Relaxed structures from a DFT study of these cases:
- Ge on Ga's site with added H near the interface of Al2O3 on GaN(0001)
- Ge on Ga's site near the interface of Al2O3 on GaN(0001)

They can include metastable forms and reference structures, such as a clean host or a free molecule. Learned potentials proposed many of the starting structures, and made any amorphous part.

A periodic cell (Al52Ga74GeH4N75O79, net moment 1 μB), relaxed in r2SCAN:
285
Lattice="11.4785 0 0 -0.4415 11.47 0 -0.3313 -0.3754 23.6772" pbc="T T T"
N 7.862 5.499 0.032
N 0.795 10.089 0.031
N 8.741 2.459 0.104
N 2.526 4.007 0.076
N 10.954 4.788 0.122
N 6.964 8.556 0.147
N 6.54 0.175 0.226
N 0.337 1.69 0.184
N 4.749 6.266 0.164
N 1.685 7.063 0.246
N 3.907 9.367 0.185
N 10.046 7.835 0.287
N 9.156 10.891 0.28
Ga 5.16 1.487 0.667
Ga 2.159 2.196 0.697
Ga 7.355 3.74 0.669
Ga 4.313 4.469 0.747
Ga 2.547 10.63 0.738
Ga 8.3 0.735 0.846
Ga 10.475 3.01 0.764
Ga 1.225 5.245 0.798
Ga 9.575 6.006 0.8
Ga 6.557 6.751 0.768
Ga 3.483 7.574 0.814
Ga 0.343 8.358 0.826
Ga 5.671 9.83 0.823
Ga 10.967 11.34 0.791
Ga 8.685 9.086 0.882
N 5.185 1.445 2.659
N 2.112 2.204 2.67
N 10.502 2.974 2.717
N 7.395 3.732 2.669
N 4.308 4.492 2.709
N 1.228 5.266 2.741
N 6.531 6.789 2.728
N 2.542 10.625 2.705
N 10.953 11.378 2.736
N 8.288 0.694 2.774
N 9.611 6.018 2.751
N 3.437 7.565 2.753
N 0.354 8.332 2.764
N 8.723 9.093 2.807
N 5.649 9.857 2.76
Ga 3.433 0.94 3.337
Ga 5.641 3.218 3.329
Ga 6.508 0.189 3.363
Ga 0.353 1.701 3.353
Ga 8.726 2.488 3.365
Ga 2.55 3.979 3.355
Ga 10.941 4.751 3.382
Ga 7.839 5.5 3.357
Ga 4.764 6.274 3.353
Ga 1.674 7.045 3.388
Ga 10.058 7.804 3.385
Ga 6.955 8.569 3.402
Ga 3.87 9.359 3.366
Ga 0.796 10.115 3.384
Ga 9.178 10.887 3.392
N 6.519 0.182 5.316
N 3.423 0.933 5.307
N 0.347 1.69 5.32
N 8.739 2.47 5.325
N 5.643 3.223 5.293
N 2.539 3.984 5.317
N 10.941 4.746 5.339
N 7.848 5.516 5.313
N 4.758 6.289 5.309
N 1.661 7.045 5.345
N 10.064 7.808 5.345
N 6.964 8.587 5.347
N 3.864 9.357 5.327
N 0.783 10.106 5.338
N 9.186 10.881 5.349
Ga 5.188 1.448 5.945
Ga 4.315 4.498 5.924
Ga 6.529 6.793 5.949
Ga 3.434 7.563 5.947
Ga 2.541 10.628 5.95
Ga 11.391 -0.086 5.967
Ga 8.287 0.684 5.959
Ga 2.104 2.205 5.969
Ga 10.505 2.962 5.976
Ga 7.405 3.737 5.952
Ga 1.222 5.258 5.982
Ga 9.61 6.02 5.963
Ga 0.344 8.324 5.962
Ga 8.741 9.09 5.97
Ga 5.635 9.872 5.955
N 8.299 0.666 7.918
N 5.168 1.441 7.897
N 2.093 2.202 7.935
N 10.519 2.94 7.942
N 7.413 3.737 7.906
N 4.312 4.509 7.871
N 9.614 6.025 7.918
N 6.54 6.814 7.896
N 3.424 7.573 7.9
N 8.759 9.09 7.925
N 5.618 9.887 7.908
N 2.476 10.611 7.943
N 1.21 5.272 7.958
N 0.358 8.371 7.96
N -0.479 11.334 7.968
Ga 8.735 2.451 8.549
Ga 5.632 3.233 8.509
Ga 2.57 3.986 8.543
Ga 4.77 6.295 8.491
Ga 6.967 8.615 8.518
Ga 3.87 9.346 8.548
Ga 6.511 0.204 8.563
Ga 3.421 0.951 8.592
Ga 0.355 1.684 8.641
Ga 10.903 4.744 8.585
Ga 7.841 5.528 8.561
Ga 1.69 7.048 8.586
Ga 10.043 7.787 8.597
Ge 0.788 10.085 8.608
Ga 9.175 10.87 8.588
N 5.628 3.254 10.438
N 4.777 6.323 10.414
N 6.483 0.254 10.512
N 3.399 0.927 10.54
N 8.738 2.45 10.487
N 2.6 3.976 10.505
N 7.812 5.535 10.525
N 10.065 7.755 10.545
N 6.983 8.67 10.45
N 3.85 9.375 10.482
N 0.798 10.028 10.512
N 9.214 10.885 10.528
N 0.343 1.634 10.63
N 10.873 4.744 10.561
N 1.695 7.032 10.565
Ga 1.222 5.211 11.009
Ga 7.39 3.721 11.054
Ga 4.376 4.56 11.075
Ga 6.507 6.87 11.074
Ga 3.489 7.586 11.098
Ga 8.764 9.11 11.101
Ga 5.631 9.927 11.071
Ga 8.274 0.672 11.187
Ga 5.144 1.527 11.182
Ga 2.122 2.218 11.204
Ga 10.471 2.932 11.152
Ga 2.553 10.619 11.204
Ga 9.53 6.016 11.286
Ga 0.329 8.218 11.261
Ga -0.527 11.286 11.299
H 8.311 0.597 12.719
O 1.109 5.024 12.841
O 6.574 7.395 12.836
O 7.313 3.362 12.877
O 4.781 4.788 12.918
O 3.875 7.515 12.897
O 9.07 8.959 12.926
O 5.321 10.009 12.883
O 4.763 1.951 12.959
O 1.835 2.446 13.038
O 10.398 3.001 13.089
O 9.025 6.133 13.144
O -0.23 10.676 13.062
O 2.548 10.826 13.078
O 0.225 7.847 13.163
Al 8.13 7.672 13.667
Al 5.605 3.318 13.751
Al 0.518 3.582 13.796
Al 5.288 8.396 13.813
Al 8.728 2.909 13.89
Al 4.031 6.071 13.923
Al 0.843 6.373 13.943
Al 4.151 10.912 13.951
Al 10.566 9.187 14.076
Al 1.131 11.13 14.295
Al 2.87 2.392 14.5
O 8.656 1.336 14.751
O -0.284 5.231 14.833
O 2.43 6.197 14.765
Al 9.343 5.741 14.921
O 6.963 8.63 14.856
O 5.546 0.477 15.012
O 4.125 3.605 14.994
O 4.242 9.432 14.978
O 5.08 6.868 15.067
O 9.655 7.631 15.105
O 3.065 0.728 15.194
O 0.419 0.78 15.153
O 6.653 2.983 15.23
O 8.975 4.024 15.187
O 0.709 9.622 15.226
O 9.443 10.25 15.208
Al 10.146 0.506 15.365
O 1.381 3.133 15.352
Al 7.031 1.181 15.595
O 7.527 5.95 15.653
Al 7.962 9.647 15.942
Al 6.5 7.326 16.13
Al 7.461 4.228 16.292
Al 4.511 0.844 16.503
Al 2.423 6.498 16.512
Al 0.637 1.976 16.624
Al -0.158 5.076 16.639
O 7.263 11.102 16.561
Al 4.343 3.967 16.724
Al 4.07 9.166 16.668
O 10.337 1.446 16.834
O 2.589 8.222 16.846
O 0.744 6.514 16.9
Al 0.975 9.1 16.888
O 9.728 5.833 16.957
Al 9.621 7.618 17.026
O 7.971 8.279 17.082
O 6.154 1.447 17.211
O 3.816 2.368 17.274
O 5.921 4.53 17.368
O 3.227 5.217 17.413
O 5.33 8.064 17.352
O 10.765 8.915 17.434
O -0.002 3.558 17.5
O 3.981 10.761 17.463
O 8.508 3.824 17.772
Al 9.57 2.465 18.021
Al 7.153 0.375 18.083
O 1.515 1.388 18.102
O 1.556 9.859 18.469
Al 9.059 5.366 18.695
O 8.502 1.198 18.755
Al 3.302 2.324 18.965
O 9.697 7.231 18.999
Al 5.071 7.683 19.066
Al 10.269 9.312 19.118
Al 1.533 -0.018 19.201
Al 5.891 4.643 19.199
O 2.134 3.679 19.341
O 8.679 10.13 19.349
O 5.909 10.803 19.254
O -0.63 11.027 19.308
Al 0.312 3.48 19.383
O 10.711 4.97 19.433
Al 2.928 5.323 19.373
O 4.647 6.017 19.417
O 3.747 8.82 19.421
Al 4.094 10.661 19.363
O 10.572 2.203 19.497
O 1.676 6.647 19.456
O 3.395 0.609 19.597
Al 1.944 8.451 19.648
Al 9.865 0.51 19.679
O 4.805 3.275 19.664
O 7.535 5.214 19.701
Al -0.194 6.673 19.813
O 6.5 8.099 19.935
Al 7.113 9.692 19.865
O 0.115 8.508 20.075
O 1.581 -0.278 21.132
O 6.732 2.09 21.333
O 0.536 3.634 21.305
O 3.045 5.137 21.298
O 3.979 10.626 21.323
O 9.323 0.634 21.409
O 3.402 2.29 21.546
O 5.805 4.775 21.522
O 2.04 8.654 21.468
Al 5.238 2.942 21.551
O 8.964 3.86 21.573
Al 7.603 5.135 21.647
O 10.782 6.32 21.552
O 7.241 9.762 21.634
Al 3.164 0.462 21.674
O 8.021 6.924 21.721
O 4.829 7.645 21.738
O 10.024 9.266 21.732
Al 0.476 9.595 21.762
Al 8.346 2.137 21.893
Al 2.233 3.646 21.866
Al 10.607 4.522 21.92
Al 6.631 8.072 21.887
Al 4.477 5.898 21.98
Al 3.665 9.007 22.009
Al 9.628 7.529 22.139
Al 8.764 10.482 22.14
H -0.015 1.294 22.839
H 6.244 -0.231 22.882
H 1.352 6.714 22.903
N 3.093 0.513 23.646
N 5.26 2.868 23.64

A periodic cell (Al52Ga74GeH4N75O79, charge +2, net moment 1 μB), relaxed in r2SCAN:
285
Lattice="11.4785 0 0 -0.4415 11.47 0 -0.3313 -0.3754 23.6772" pbc="T T T"
N 7.859 5.498 0.046
N 0.793 10.087 0.041
N 8.736 2.46 0.113
N 2.523 4.004 0.075
N 10.949 4.787 0.12
N 6.536 0.173 0.234
N 0.333 1.689 0.191
N 4.748 6.263 0.172
N 6.962 8.554 0.156
N 3.904 9.364 0.187
N 1.683 7.062 0.252
N 10.041 7.834 0.297
N 9.151 10.893 0.285
Ga 5.153 1.485 0.666
Ga 2.156 2.195 0.692
Ga 7.348 3.74 0.668
Ga 4.306 4.468 0.743
Ga 2.543 10.627 0.734
Ga 8.296 0.735 0.845
Ga 10.471 3.012 0.76
Ga 1.22 5.243 0.79
Ga 9.573 6.006 0.797
Ga 6.552 6.752 0.768
Ga 3.48 7.574 0.81
Ga 0.339 8.357 0.825
Ga 5.665 9.828 0.819
Ga 10.963 11.338 0.788
Ga 8.682 9.088 0.881
N 5.183 1.44 2.667
N 2.111 2.2 2.674
N 10.502 2.972 2.72
N 7.395 3.728 2.677
N 4.305 4.488 2.712
N 1.227 5.263 2.741
N 6.53 6.786 2.733
N 2.541 10.62 2.709
N 10.953 11.375 2.74
N 8.287 0.692 2.778
N 9.613 6.015 2.755
N 3.436 7.561 2.756
N 0.354 8.328 2.769
N 8.724 9.092 2.812
N 5.647 9.854 2.763
Ga 3.432 0.933 3.338
Ga 5.642 3.212 3.329
Ga 6.509 0.183 3.365
Ga 0.353 1.696 3.354
Ga 8.729 2.483 3.367
Ga 2.548 3.972 3.356
Ga 10.943 4.746 3.383
Ga 7.843 5.495 3.358
Ga 4.765 6.268 3.353
Ga 1.674 7.039 3.389
Ga 10.06 7.8 3.386
Ga 6.958 8.566 3.402
Ga 3.871 9.354 3.367
Ga 0.796 10.109 3.385
Ga 9.18 10.884 3.394
N 6.519 0.179 5.316
N 3.42 0.93 5.309
N 0.346 1.686 5.323
N 8.74 2.467 5.325
N 5.642 3.22 5.292
N 2.537 3.981 5.318
N 10.942 4.744 5.34
N 7.849 5.514 5.312
N 4.758 6.287 5.309
N 1.66 7.041 5.346
N 10.064 7.806 5.346
N 6.965 8.586 5.346
N 3.862 9.355 5.328
N 0.782 10.102 5.339
N 9.188 10.879 5.351
Ga 5.186 1.446 5.946
Ga 4.313 4.497 5.925
Ga 3.432 7.561 5.949
Ga 11.392 -0.089 5.972
Ga 8.287 0.682 5.962
Ga 2.101 2.203 5.973
Ga 10.505 2.961 5.98
Ga 7.404 3.736 5.953
Ga 1.221 5.257 5.987
Ga 9.609 6.019 5.966
Ga 6.528 6.793 5.951
Ga 0.344 8.322 5.965
Ga 8.74 9.089 5.973
Ga 5.633 9.87 5.957
Ga 2.538 10.625 5.953
N 8.303 0.661 7.914
N 5.168 1.436 7.891
N 2.094 2.199 7.933
N 10.523 2.936 7.94
N 7.416 3.733 7.901
N 4.313 4.506 7.866
N 9.617 6.023 7.915
N 6.543 6.81 7.892
N 3.426 7.568 7.896
N 8.762 9.087 7.922
N 5.62 9.883 7.902
N 2.475 10.606 7.941
N 1.211 5.269 7.957
N 0.361 8.368 7.958
N -0.473 11.328 7.968
Ga 5.635 3.228 8.508
Ga 2.573 3.983 8.547
Ga 4.774 6.291 8.493
Ga 6.97 8.611 8.522
Ga 3.873 9.342 8.55
Ga 6.515 0.199 8.563
Ga 3.423 0.947 8.594
Ga 0.357 1.679 8.647
Ga 8.738 2.447 8.552
Ga 10.905 4.741 8.59
Ga 7.844 5.524 8.565
Ga 1.693 7.045 8.589
Ga 10.045 7.784 8.6
Ge 0.79 10.08 8.611
Ga 9.178 10.864 8.593
N 5.631 3.251 10.428
N 4.78 6.32 10.409
N 6.984 8.668 10.446
N 6.487 0.25 10.501
N 3.399 0.926 10.532
N 8.742 2.448 10.482
N 2.601 3.976 10.499
N 7.815 5.534 10.519
N 10.067 7.754 10.539
N 3.85 9.373 10.474
N 0.799 10.026 10.503
N 9.217 10.882 10.524
N 0.346 1.633 10.624
N 10.876 4.743 10.555
N 1.697 7.032 10.556
Ga 1.224 5.213 11.013
Ga 7.392 3.719 11.055
Ga 4.379 4.556 11.077
Ga 6.508 6.868 11.082
Ga 3.493 7.585 11.099
Ga 8.763 9.109 11.109
Ga 5.632 9.926 11.077
Ga 8.275 0.671 11.191
Ga 5.149 1.523 11.177
Ga 2.126 2.217 11.21
Ga 10.472 2.931 11.159
Ga 2.556 10.617 11.205
Ga 9.532 6.016 11.291
Ga 0.329 8.216 11.262
Ga -0.526 11.285 11.304
H 8.318 0.583 12.72
O 1.11 5.03 12.836
O 6.582 7.399 12.835
O 4.773 1.939 12.943
O 7.317 3.355 12.867
O 4.787 4.784 12.908
O 3.884 7.516 12.889
O 9.076 8.956 12.922
O 5.315 10.019 12.878
O 1.837 2.45 13.032
O 10.399 3.006 13.081
O 9.036 6.131 13.134
O 0.232 7.844 13.145
O -0.226 10.679 13.056
O 2.543 10.817 13.065
Al 5.607 3.307 13.75
Al 8.137 7.672 13.677
Al 0.517 3.593 13.8
Al 5.292 8.408 13.818
Al 8.727 2.909 13.895
Al 4.045 6.073 13.916
Al 0.853 6.378 13.945
Al 4.143 10.929 13.955
Al 10.567 9.188 14.084
Al 1.134 11.118 14.305
Al 2.864 2.383 14.503
O 8.666 1.333 14.745
O -0.272 5.228 14.829
O 2.445 6.193 14.753
Al 9.353 5.74 14.919
O 6.965 8.637 14.852
O 5.559 0.483 15.009
O 4.129 3.592 14.981
O 4.245 9.443 14.973
O 5.086 6.874 15.063
O 9.656 7.631 15.095
O 3.082 0.709 15.169
O 0.432 0.767 15.175
O 6.667 2.984 15.218
O 8.981 4.027 15.183
O 0.703 9.596 15.216
O 9.446 10.254 15.206
O 1.385 3.126 15.345
Al 10.155 0.51 15.377
Al 7.043 1.182 15.595
O 7.537 5.959 15.644
Al 7.964 9.654 15.941
Al 6.505 7.332 16.131
Al 7.462 4.235 16.282
Al 4.526 0.846 16.5
Al 2.443 6.51 16.497
Al 0.64 1.995 16.635
Al -0.135 5.105 16.639
O 7.271 11.109 16.566
Al 4.335 3.967 16.712
Al 4.082 9.177 16.665
O 10.339 1.486 16.829
O 0.748 6.576 16.844
O 2.613 8.226 16.844
Al 0.971 9.05 16.878
O 9.742 5.836 16.958
Al 9.615 7.619 17.026
O 7.969 8.283 17.079
O 6.16 1.456 17.209
O 3.811 2.365 17.258
O 5.914 4.536 17.349
O 3.212 5.211 17.408
O 5.335 8.069 17.353
O 10.754 8.916 17.431
O 0.048 3.597 17.507
O 3.988 10.768 17.468
O 8.502 3.834 17.769
Al 9.54 2.463 18.029
Al 7.145 0.375 18.085
O 1.528 1.404 18.117
O 1.548 9.844 18.463
Al 9.056 5.369 18.697
O 8.494 1.192 18.766
Al 3.273 2.311 18.94
O 9.689 7.223 19.003
Al 5.07 7.683 19.064
Al 10.272 9.324 19.11
Al 1.536 -0.027 19.194
Al 5.883 4.64 19.174
O 5.909 10.803 19.26
O -0.629 11.038 19.299
Al 0.31 3.483 19.381
O 2.137 3.678 19.37
Al 2.921 5.326 19.371
O 4.642 6.015 19.417
O 1.658 6.645 19.445
O 3.746 8.819 19.44
O 8.685 10.131 19.379
Al 4.096 10.659 19.366
O 10.563 2.212 19.49
O 10.696 4.965 19.465
O 3.391 0.604 19.606
Al 1.938 8.45 19.647
Al 9.867 0.515 19.685
O 4.802 3.271 19.655
O 7.522 5.21 19.7
Al -0.207 6.677 19.825
O 6.495 8.098 19.944
Al 7.112 9.691 19.87
O 0.104 8.514 20.083
O 1.577 -0.284 21.138
O 0.528 3.62 21.315
O 3.035 5.148 21.306
O 3.98 10.627 21.335
O 9.327 0.64 21.421
O 6.72 2.077 21.354
Al 5.228 2.94 21.522
O 5.798 4.766 21.541
O 2.032 8.643 21.474
O 3.409 2.288 21.564
O 8.95 3.859 21.582
Al 7.592 5.131 21.629
O 10.783 6.326 21.568
O 7.235 9.761 21.645
Al 3.162 0.46 21.663
O 8.015 6.917 21.733
Al 2.231 3.644 21.846
O 4.829 7.641 21.754
O 10.025 9.265 21.758
Al 0.471 9.59 21.757
Al 8.34 2.135 21.892
Al 10.599 4.523 21.9
Al 6.627 8.069 21.881
Al 4.474 5.896 21.976
Al 3.661 9.002 21.997
Al 9.622 7.53 22.142
Al 8.761 10.482 22.135
H -0.02 1.294 22.846
H 6.238 -0.229 22.889
H 1.35 6.715 22.908
N 3.089 0.511 23.654
N 5.258 2.864 23.658

A periodic cell (Al52Ga74GeH4N75O79, charge +2, net moment 1 μB), relaxed in r2SCAN:
285
Lattice="11.4785 0 0 -0.4415 11.47 0 -0.3313 -0.3754 23.6772" pbc="T T T"
N 0.792 10.089 0.033
N 8.748 2.452 0.135
N 2.532 4.006 0.085
N 10.947 4.78 0.117
N 7.86 5.493 0.051
N 0.349 1.685 0.196
N 4.743 6.264 0.179
N 1.683 7.061 0.25
N 6.965 8.543 0.154
N 3.909 9.369 0.182
N 6.547 0.156 0.252
N 10.042 7.834 0.285
N 9.156 10.89 0.289
N 5.627 3.217 0.412
Ga 2.164 2.193 0.718
Ga 2.539 10.621 0.738
Ga 5.146 1.385 0.758
Ga 10.492 3.002 0.776
Ga 7.454 3.759 0.768
Ga 4.259 4.521 0.819
Ga 1.212 5.246 0.799
Ga 9.583 6.012 0.803
Ga 6.557 6.748 0.786
Ga 3.475 7.585 0.82
Ga 0.338 8.357 0.826
Ga 5.674 9.808 0.834
Ga 10.967 11.335 0.799
Ga 8.306 0.724 0.872
Ga 8.685 9.082 0.888
N 5.185 1.421 2.724
N 2.118 2.201 2.687
N 10.51 2.969 2.729
N 7.419 3.732 2.738
N 1.227 5.262 2.743
N 6.533 6.783 2.744
N 2.542 10.622 2.708
N 10.956 11.374 2.744
N 8.292 0.689 2.797
N 4.301 4.497 2.762
N 9.616 6.016 2.757
N 3.437 7.565 2.76
N 0.355 8.328 2.765
N 8.725 9.089 2.814
N 5.651 9.849 2.772
Ga 6.522 0.167 3.396
Ga 3.421 0.927 3.37
Ga 0.356 1.694 3.366
Ga 8.746 2.473 3.401
Ga 5.646 3.213 3.358
Ga 2.536 3.975 3.383
Ga 10.942 4.749 3.392
Ga 7.851 5.513 3.39
Ga 4.766 6.287 3.379
Ga 1.673 7.043 3.392
Ga 10.062 7.802 3.392
Ga 6.96 8.565 3.413
Ga 3.87 9.358 3.376
Ga 0.797 10.108 3.39
Ga 9.185 10.878 3.405
N 6.525 0.175 5.338
N 3.421 0.928 5.329
N 0.349 1.685 5.331
N 8.746 2.463 5.349
N 5.645 3.219 5.312
N 2.537 3.981 5.335
N 10.943 4.743 5.347
N 7.853 5.517 5.333
N 4.76 6.291 5.326
N 1.661 7.041 5.347
N 3.864 9.357 5.335
N 0.786 10.101 5.342
N 10.067 7.805 5.35
N 6.967 8.585 5.356
N 9.191 10.876 5.36
Ga 4.316 4.497 5.934
Ga -0.083 -0.092 5.974
Ga 8.293 0.676 5.977
Ga 5.191 1.442 5.958
Ga 2.103 2.201 5.985
Ga 10.512 2.96 5.989
Ga 7.411 3.734 5.964
Ga 1.222 5.259 5.992
Ga 9.616 6.019 5.974
Ga 6.532 6.794 5.963
Ga 3.432 7.563 5.954
Ga 0.346 8.321 5.966
Ga 8.743 9.085 5.978
Ga 5.636 9.864 5.969
Ga 2.54 10.621 5.962
N 8.304 0.66 7.928
N 5.171 1.435 7.903
N 2.095 2.199 7.943
N 10.526 2.937 7.949
N 7.418 3.733 7.912
N 4.314 4.507 7.875
N 9.619 6.023 7.923
N 6.543 6.812 7.902
N 3.423 7.571 7.9
N 8.762 9.086 7.928
N 5.619 9.883 7.915
N 2.475 10.607 7.949
N 1.212 5.271 7.962
N 0.361 8.369 7.96
N -0.474 11.327 7.972
Ga 5.635 3.229 8.511
Ga 2.573 3.986 8.546
Ga 4.772 6.295 8.491
Ga 6.97 8.612 8.526
Ga 6.513 0.199 8.573
Ga 3.424 0.948 8.595
Ga 0.358 1.678 8.646
Ga 8.739 2.447 8.554
Ga 10.906 4.742 8.59
Ga 7.844 5.526 8.564
Ga 1.692 7.048 8.589
Ga 10.045 7.786 8.599
Ga 3.872 9.341 8.553
Ge 0.789 10.08 8.609
Ga 9.178 10.863 8.596
N 5.631 3.25 10.433
N 4.777 6.325 10.406
N 6.483 0.252 10.518
N 3.399 0.926 10.536
N 8.744 2.449 10.486
N 2.601 3.977 10.5
N 7.815 5.535 10.52
N 10.067 7.758 10.54
N 6.984 8.667 10.452
N 3.849 9.37 10.478
N 0.796 10.027 10.502
N 9.214 10.882 10.53
N 0.346 1.631 10.624
N 10.879 4.744 10.558
N 1.696 7.034 10.559
Ga 7.394 3.72 11.045
Ga 1.227 5.214 11.009
Ga 10.476 2.931 11.147
Ga 4.38 4.561 11.064
Ga 6.504 6.865 11.075
Ga 3.491 7.583 11.1
Ga 8.762 9.108 11.108
Ga 5.632 9.923 11.075
Ga 8.276 0.672 11.191
Ga 5.143 1.527 11.183
Ga 2.125 2.217 11.198
Ga 2.555 10.615 11.193
Ga 9.534 6.018 11.276
Ga 0.33 8.219 11.255
Ga -0.528 11.284 11.298
H 8.328 0.596 12.721
O 1.126 5.031 12.837
O 6.567 7.39 12.833
O 7.325 3.358 12.863
O 4.811 4.808 12.887
O 3.866 7.502 12.896
O 9.065 8.951 12.927
O 5.307 10 12.878
O 4.742 1.974 12.951
O 1.832 2.446 13.024
O 10.412 3.006 13.075
O 9.041 6.14 13.122
O 0.234 7.852 13.145
O -0.234 10.676 13.054
O 2.537 10.81 13.055
Al 5.615 3.336 13.724
Al 8.118 7.664 13.666
Al 0.53 3.589 13.787
Al 5.276 8.389 13.81
Al 8.745 2.906 13.869
Al 4.033 6.054 13.922
Al 0.855 6.383 13.935
Al 4.133 10.902 13.943
Al 10.561 9.18 14.075
Al 1.128 11.124 14.284
Al 2.89 2.388 14.468
O 8.666 1.344 14.744
O -0.271 5.236 14.826
O 2.431 6.207 14.77
O 6.957 8.635 14.848
O 4.112 3.656 14.936
Al 9.366 5.751 14.89
O 5.564 0.467 14.98
O 4.226 9.428 14.973
O 3.082 0.707 15.147
O 5.079 6.863 15.065
O 9.688 7.634 15.097
O 0.416 0.773 15.156
O 6.649 2.99 15.209
O 8.993 4.029 15.162
O 0.709 9.621 15.224
O 9.441 10.245 15.205
O 1.39 3.124 15.341
Al 10.141 0.497 15.369
Al 7.038 1.189 15.574
O 7.557 5.977 15.583
Al 7.956 9.648 15.935
Al 6.504 7.326 16.114
Al 7.482 4.251 16.229
Al 4.53 0.828 16.455
Al 2.414 6.505 16.513
Al 0.616 1.983 16.595
Al -0.162 5.079 16.632
O 7.273 11.112 16.555
Al 4.339 3.99 16.662
Al 4.064 9.167 16.662
O 10.331 1.443 16.841
O 0.74 6.51 16.913
O 2.581 8.227 16.866
Al 0.972 9.116 16.892
O 9.726 5.837 16.96
Al 9.633 7.625 17.009
O 7.976 8.272 17.068
O 6.146 1.449 17.189
O 3.8 2.37 17.152
O 5.923 4.611 17.246
O 5.334 8.077 17.344
O 3.221 5.208 17.405
O 10.765 8.925 17.446
O -0.005 3.56 17.499
O 3.969 10.771 17.454
O 8.485 3.837 17.753
Al 9.553 2.475 18.016
Al 7.147 0.38 18.066
O 1.536 1.383 18.085
O 1.556 9.875 18.483
Al 9.048 5.38 18.687
O 8.474 1.223 18.769
Al 3.117 2.262 18.754
Al 5.898 4.726 19.032
O 9.691 7.235 19.009
Al 5.07 7.711 19.058
Al 10.252 9.311 19.129
Al 1.515 -0.027 19.232
O 2.121 3.661 19.327
Al 2.932 5.316 19.347
Al 4.081 10.679 19.35
O 5.897 10.827 19.253
O -0.642 11.036 19.336
Al 0.289 3.494 19.39
O 4.655 6.036 19.388
O 3.744 8.835 19.43
O 8.665 10.147 19.357
O 10.567 2.204 19.493
O 4.817 3.334 19.454
O 10.684 4.965 19.456
O 1.673 6.64 19.461
O 3.394 0.661 19.605
Al 1.942 8.449 19.648
Al 9.84 0.519 19.685
O 7.498 5.217 19.688
Al -0.2 6.676 19.819
O 6.494 8.115 19.941
Al 7.096 9.714 19.877
O 0.113 8.513 20.082
O 1.6 -0.252 21.149
Al 5.204 2.975 21.145
O 0.548 3.633 21.313
O 3.056 5.128 21.272
O 3.983 10.638 21.317
O 9.274 0.645 21.417
O 6.631 2.087 21.477
O 2.039 8.663 21.469
O 3.535 2.345 21.608
O 8.928 3.842 21.576
O 5.762 4.701 21.575
O 10.772 6.315 21.558
O 7.226 9.764 21.649
Al 3.203 0.484 21.679
Al 7.569 5.114 21.652
O 8.001 6.901 21.728
O 4.826 7.627 21.746
O 10.012 9.267 21.734
Al 0.476 9.601 21.761
Al 8.302 2.132 21.93
Al 2.254 3.654 21.873
Al 10.592 4.513 21.907
Al 6.625 8.068 21.886
Al 4.469 5.884 21.994
Al 3.668 9.009 21.998
Al 9.613 7.523 22.134
Al 8.752 10.483 22.146
H 6.233 -0.233 22.907
H 0.001 1.292 22.851
H 1.347 6.716 22.906
N 3.102 0.518 23.658
